Calculated properties

ZrNb2C2 (Immm) by DFT (r2SCAN) -> lowest optical phonon at the zone centre (negative if imaginary) 166.0 cm⁻¹